Na<sub>3</sub>Bi<sub>3</sub>Se<sub>4</sub>S<sub>2</sub> [P-3m1], element: Bi | r2SCAN, initial state alone | mean initial-state estimate of the Bi 4f7/2 binding energy 156.97 eV | range of the initial-state estimates of Bi 4f7/2 over the sites 0.34 eV